crystal  symmetry  system  method  result  expt.
B20 CoSi  P213  +3% uniaxial strain along [111], other dimensions held  MACE-MPA-0 (machine-learned potential)  frequency of the lowest Γ-point optical mode (negative values denote imaginary frequencies) 153.1 1/cm  -
fluorite ThO2  -  -2.25% uniaxial strain along [111]  r²SCAN  frequency of the lowest Γ-point optical mode (negative values denote imaginary frequencies) 271.4 1/cm; average κL at 300 K 16.81 W/mK; κph(300 K) perpendicular to the c axis 16.16 W/mK; κL along the c axis at 300 K 18.13 W/mK; isotopically pure lattice thermal conductivity κ_pure at 300 K, averaged over x, y and z 16.83 W/mK  unstrained ThO2 (Fm-3m): thermal conductivity = 13 W/(m K) (300 K, sample density 9.1 g/cm3), thermal conductivity = 10 W/(m K); unstrained ThO2 (cubic, Fm-3m): thermal conductivity = 10 W/(m K) (ceramic, 293 K)
TiRu3  Pm-3m  -  GGA-PBEsol  frequency of the lowest Γ-point optical mode (negative values denote imaginary frequencies) 140.5 1/cm  -
Au4CuGaAs  P4/mmm  -  GGA-PBEsol  frequency of the lowest Γ-point optical mode (negative values denote imaginary frequencies) 42.23 1/cm  -
Ga3AlNAs3  Pm  -  GFN1-xTB (tight binding)  frequency of the lowest Γ-point optical mode (negative values denote imaginary frequencies) 40.72 1/cm  -
CaOsO4  I4_1/a  -  HSE  frequency of the lowest Γ-point optical mode (negative values denote imaginary frequencies) -51.09 1/cm  -
Ca4SnTe5  I4/mmm  -  GGA-PBEsol  frequency of the lowest Γ-point optical mode (negative values denote imaginary frequencies) 30.27 1/cm  -
ordered K0.5Li0.5BeSb  P-3m1  -  PET-MAD-S 1.6 (machine-learned potential)  frequency of the lowest Γ-point optical mode (negative values denote imaginary frequencies) 63.59 1/cm  -
ordered Sc0.75Ga0.25N  Cmmm  -1% biaxial strain in the (010) plane  PET-OMAD-S (machine-learned potential)  frequency of the lowest Γ-point optical mode (negative values denote imaginary frequencies) 81.17 1/cm  -
AgCu2PS4  Pmn21  -  GGA-PBEsol  frequency of the lowest Γ-point optical mode (negative values denote imaginary frequencies) 40.75 1/cm  -
Ag2GeSiS4  Fmm2  -  GGA-PBEsol  frequency of the lowest Γ-point optical mode (negative values denote imaginary frequencies) 36.82 1/cm  -
Cd2Zn3S2Se3  R3m  -  r²SCAN+D4  frequency of the lowest Γ-point optical mode (negative values denote imaginary frequencies) 28.76 1/cm  -
RbNaCdSe2  I-4m2  -  GGA-PBEsol  frequency of the lowest Γ-point optical mode (negative values denote imaginary frequencies) 43.78 1/cm  -
Ba3Sc4O9  R-3  +3% biaxial strain in the (11-20) plane  GGA-PBEsol  frequency of the lowest Γ-point optical mode (negative values denote imaginary frequencies) 20.19 1/cm; ⟨ε∞⟩ 4.721; polarization-averaged long-wavelength refractive index 2.173  -
ZrCu2Ga  Fm-3m  -2.25% uniaxial strain along [111]  GGA-PBEsol  frequency of the lowest Γ-point optical mode (negative values denote imaginary frequencies) 138.6 1/cm  -
SrAl2Te4  I422  -0.75% biaxial strain in the (001) plane  r²SCAN  frequency of the lowest Γ-point optical mode (negative values denote imaginary frequencies) 40.86 1/cm; ⟨ε∞⟩ 6.497; polarization-averaged long-wavelength refractive index 2.549  -
BaPtInSn2  Imm2  -0.8% biaxial strain in the (001) plane  GGA-PBEsol  frequency of the lowest Γ-point optical mode (negative values denote imaginary frequencies) 49.51 1/cm  -
ordered Sc0.25In0.25Al0.5N  P2/m  at 4 GPa  GGA-PBEsol  frequency of the lowest Γ-point optical mode (negative values denote imaginary frequencies) 159.0 1/cm; average κL at 300 K 16.77 W/mK; isotopically pure lattice thermal conductivity κ_pure at 300 K, averaged over x, y and z 16.78 W/mK  -
WRuIrRh  Pmmm  -  GGA-PBEsol  frequency of the lowest Γ-point optical mode (negative values denote imaginary frequencies) 90.42 1/cm; electron-phonon coupling parameter 0.293; conduction-electron mean free path at 300 K 12.38 nm  -
α-CO  -  at 1.5 GPa  r²SCAN+D3(BJ)  frequency of the lowest Γ-point optical mode (negative values denote imaginary frequencies) 65.80 1/cm  -
FeSeS  Pmn21  +1.5% shear strain between [010] and [001]  r²SCAN  frequency of the lowest Γ-point optical mode (negative values denote imaginary frequencies) 165.0 1/cm; average κL at 300 K 25.05 W/mK; isotopically pure lattice thermal conductivity κ_pure at 300 K, averaged over x, y and z 27.75 W/mK  -
Cs2AgRhCl6  P-3m1  -2% biaxial strain in the (10-10) plane  r²SCAN  frequency of the lowest Γ-point optical mode (negative values denote imaginary frequencies) 40.29 1/cm; ⟨ε∞⟩ 3.258; polarization-averaged long-wavelength refractive index 1.805  -
Bi4Se3  R-3m  -  rVV10  frequency of the lowest Γ-point optical mode (negative values denote imaginary frequencies) 15.68 1/cm  -
Mn2B2Si  Cmmm  -2.4% biaxial strain in the (001) plane  GGA-PBEsol  frequency of the lowest Γ-point optical mode (negative values denote imaginary frequencies) 190.2 1/cm  -